Ru on the Ga site in gallium(II) sulfide (R-3m, No. 166) (1-in-14 replacement) was studied in r2SCANh, where its net spin moment of the cell equals 1 μB and its largest spin moment on one atom equals 0.701 μB.
GaLa3O(110) (C2/m, No. 12) (thickness t = 12.4 Å) was studied in PBEsol, where its work function equals 2.5 eV.